triclinic TaMgLi3O5 (P-1, #2) by G0W0@r²SCAN (with r²SCAN's spin-orbit coupling added) → calculated least direct gap by G0W0 with spin-orbit coupling 6.96 eV, calculated excess of the least direct gap over the band gap by G0W0 with spin-orbit coupling 0.10 eV
AgBe2AlTe4 (I-4) by G0W0@r²SCAN (with r²SCAN's spin-orbit coupling added) → calculated least direct gap by G0W0 with spin-orbit coupling 2.57 eV, calculated excess of the least direct gap over the band gap by G0W0 with spin-orbit coupling 0.02 eV
zincblende AlP (F-43m, #216) by G0W0@r²SCAN → calculated least direct gap by G0W0 with spin-orbit coupling 4.48 eV, calculated excess of the least direct gap over the band gap by G0W0 with spin-orbit coupling 1.83 eV
monoclinic ZnGeO3 (C2/c, #15) by G0W0@r²SCAN (with r²SCAN's spin-orbit coupling added) → calculated least direct gap by G0W0 with spin-orbit coupling 4.76 eV, calculated excess of the least direct gap over the band gap by G0W0 with spin-orbit coupling 0.16 eV
cubic CdCa3O4 (Pm-3m, #221) by G0W0@r²SCAN (with r²SCAN's spin-orbit coupling added) → calculated least direct gap by G0W0 with spin-orbit coupling 3.93 eV, calculated excess of the least direct gap over the band gap by G0W0 with spin-orbit coupling 0.93 eV
tetragonal ZnSrAsH (P4/nmm, #129) by G0W0@r²SCAN (with r²SCAN's spin-orbit coupling added) → calculated least direct gap by G0W0 with spin-orbit coupling 1.56 eV, calculated excess of the least direct gap over the band gap by G0W0 with spin-orbit coupling 0.00 eV
monoclinic ordered Sb2Te0.5Se2.5 (P2_1/c, #14) by G0W0@r²SCAN (with r²SCAN's spin-orbit coupling added) → calculated least direct gap by G0W0 with spin-orbit coupling 1.13 eV, calculated excess of the least direct gap over the band gap by G0W0 with spin-orbit coupling 0.02 eV
tetragonal SnAl4Te4 (I-4, #82) by G0W0@r²SCAN (with r²SCAN's spin-orbit coupling added) → calculated least direct gap by G0W0 with spin-orbit coupling 2.70 eV, calculated excess of the least direct gap over the band gap by G0W0 with spin-orbit coupling 0.46 eV
monoclinic TaSnO4 (C2/c, #15) by G0W0@r²SCAN (with r²SCAN's spin-orbit coupling added) → calculated least direct gap by G0W0 with spin-orbit coupling 3.99 eV, calculated excess of the least direct gap over the band gap by G0W0 with spin-orbit coupling 0.03 eV
LiBO2 (I-42d) by G0W0@r²SCAN → calculated least direct gap by G0W0 with spin-orbit coupling 10.92 eV, calculated excess of the least direct gap over the band gap by G0W0 with spin-orbit coupling 0.09 eV
rhombohedral TaAlPbCaO6 (R3, #146) by G0W0@r²SCAN (with r²SCAN's spin-orbit coupling added) → calculated least direct gap by G0W0 with spin-orbit coupling 5.12 eV, calculated excess of the least direct gap over the band gap by G0W0 with spin-orbit coupling 0.28 eV
trigonal Hf2ThS6 (P-31m, #162) by G0W0@r²SCAN (with r²SCAN's spin-orbit coupling added) → calculated least direct gap by G0W0 with spin-orbit coupling 3.34 eV, calculated excess of the least direct gap over the band gap by G0W0 with spin-orbit coupling 0.37 eV